Calculated properties

We ran r2SCAN meta-GGA on PbSc3C (#221) and found that its vibrational free energy at 50 K is 45 meV per atom, its vibrational free energy at 100 K is 42 meV per atom, its vibrational free energy at 200 K is 28 meV per atom, its vibrational free energy at 298 K is 4 meV per atom, its vibrational free energy at 600 K is -109 meV per atom and its vibrational free energy at 1000 K is -317 meV per atom.
When conduction electrons in Cu3La3Sb4 (#220) is calculated with r2SCAN + spin-orbit coupling (remark: The undoped crystal's own electrons and holes change the coefficient by 10 μV/K or more up to 10¹⁹ per cm³ at 600 K and up to 10¹⁹ at 900 K, and the second set's often at heavier doping and lower temperature too. Those values hang on the gap, and on giving electrons and holes the same relaxation time. r2SCAN usually makes a gap too narrow. HSE06 gives these bands a gap of 0.40 eV), the thermoelectric power (TEP) at 900 K with doping of 1e+18 per cubic centimetre is -105 μV/K, the thermoelectric power (TEP) at 900 K with doping of 1e+19 per cubic centimetre is -156 μV/K, the thermoelectric power (TEP) at 900 K with doping of 1e+20 per cubic centimetre is -166 μV/K and the thermoelectric power (TEP) at 900 K with doping of 1e+21 per cubic centimetre is -76 μV/K.